Computed values

* Si dangling-bond center (•Si≡N3) with its Si replaced by B near the interface between SiO2 and the underlying Si3N4, 6.8 Å into the a-Si3N4 from interface 1: r2SCAN (remark: one site in one model; a metastable level in HSE06; the same calculation in HSE06 missed its lab check) transition level above valence band of amorphous Si3N4 (0/-1) 2.71 eV, transition level above valence band of amorphous Si3N4 (-1/-2) 1.96 eV